SOGGA predicts that magnesium mercury telluride (MgHg₂Te₃) (I4̄m2) has an elastic stiffness c33 of 49.17 GPa, an elastic stiffness c44 of 17.35 GPa, a ν_VRH of 0.359, a polycrystalline P-wave velocity of 2.957 km s⁻¹, a transverse acoustic velocity vT in polycrystalline form of 1.388 km s⁻¹ and a θD from the mean sound velocity of 143.9 K.
rVV10 gives PtSn₂S₅Se (P3m1) an elastic stiffness c33 of 32.25 GPa, an elastic stiffness c44 of 12.11 GPa and a ν_VRH of 0.269.